{"formula": "AuFeSb4", "sg": "#10", "case": "+1.5% isotropic strain within the (001) plane", "xc": "r²SCAN", "density of states within about 0.2 eV of the Fermi level [states/eV per atom]": 0.502, "energy relative to the unstrained cell [meV/atom]": 5.883, "mean in-plane stress, positive in tension [GPa]": 2.655}
{"formula": "δ-VN", "case": "at a pressure of 16 GPa", "xc": "LDA", "density of states within about 0.2 eV of the Fermi level [states/eV per atom]": 0.724, "mean Fermi velocity [10⁵ m/s]": 4.933}
{"formula": "ZrHf3O2Te2", "sg": "#156", "xc": "MS-B86bl", "density of states within about 0.2 eV of the Fermi level [states/eV per atom]": 0.539}
{"formula": "In3Cu3Ag", "sg": "#107", "xc": "optB88-vdW", "density of states within about 0.2 eV of the Fermi level [states/eV per atom]": 0.341}
{"formula": "Ta2AuNiCu2In2", "sg": "P-4m2", "xc": "PBEsol", "density of states within about 0.2 eV of the Fermi level [states/eV per atom]": 0.552, "shear modulus (Hill average) [GPa]": 41.58, "Young's modulus (Hill average) [GPa]": 115.4, "elastic constant C11 [GPa]": 245.5, "elastic constant C12 [GPa]": 103.3, "elastic constant C13 [GPa]": 163.3}
{"formula": "GaIr2Fe4Si", "sg": "#115", "xc": "LAK", "density of states within about 0.2 eV of the Fermi level [states/eV per atom]": 0.505, "spin polarisation near the Fermi level [%]": -35.40, "largest spin moment on one atom [μB]": 3.064}
{"formula": "Sc3Zn5", "sg": "#65", "xc": "PBEsol", "density of states within about 0.2 eV of the Fermi level [states/eV per atom]": 0.496, "shear modulus (Hill average) [GPa]": 41.84, "Young's modulus (Hill average) [GPa]": 107.6, "Poisson's ratio (Hill average)": 0.286, "longitudinal speed of sound in a polycrystal [km/s]": 4.970, "transverse speed of sound in a polycrystal [km/s]": 2.719}
{"formula": "PtCo2Fe5", "sg": "#160", "xc": "PBEsol", "density of states within about 0.2 eV of the Fermi level [states/eV per atom]": 0.893, "spin polarisation near the Fermi level [%]": -58.73, "largest spin moment on one atom [μB]": 2.742}
{"formula": "Cu2AuLa", "sg": "#38", "xc": "PBEsol", "density of states within about 0.2 eV of the Fermi level [states/eV per atom]": 0.490}
{"formula": "In2Fe", "sg": "#70", "xc": "PBEsol", "remark": "not the ground state", "density of states within about 0.2 eV of the Fermi level [states/eV per atom]": 0.903, "spin polarisation near the Fermi level [%]": -53.20, "largest spin moment on one atom [μB]": 2.112}
{"formula": "Ni5AgCo2", "sg": "#3", "case": "-0.75% isotropic strain within the (001) plane", "xc": "PBEsol", "density of states within about 0.2 eV of the Fermi level [states/eV per atom]": 1.257, "spin polarisation near the Fermi level [%]": -72.68, "largest spin moment on one atom [μB]": 1.706, "energy relative to the unstrained cell [meV/atom]": 1.813, "mean in-plane stress, positive in tension [GPa]": -3.282}
{"formula": "Ru3ZrN4", "sg": "#65", "xc": "PBEsol", "density of states within about 0.2 eV of the Fermi level [states/eV per atom]": 0.913}
{"formula": "Sn2Zn3Se2Te3", "sg": "#12", "xc": "LDA", "density of states within about 0.2 eV of the Fermi level [states/eV per atom]": 0.242}
{"formula": "Pd3Mo", "sg": "#166", "xc": "TM", "density of states within about 0.2 eV of the Fermi level [states/eV per atom]": 1.067, "mean Fermi velocity [10⁵ m/s]": 3.689}
{"formula": "Zr3AlO", "sg": "Cmcm", "case": "+1.5% biaxial strain in the (001) plane", "xc": "HSE12", "density of states within about 0.2 eV of the Fermi level [states/eV per atom]": 0.375, "energy relative to the unstrained cell [meV/atom]": 6.189, "mean in-plane stress, positive in tension [GPa]": 3.800}
{"formula": "Cd4PbS5", "sg": "#139", "xc": "r2SCAN+rVV10", "density of states within about 0.2 eV of the Fermi level [states/eV per atom]": 0.054}